Q: What does WC give for Hf₄GaSnN₂(11-20) (P-6m2) (6.4 Å film)?
A: The density of states within about 0.2 eV of the Fermi level is 0.554 states/eV per atom.

Q: What does r²SCAN give for a (110) film of Y4AgAl3 (about 10 Å thick)?
A: The density of states within about 0.2 eV of the Fermi level is 0.629 states/eV per atom.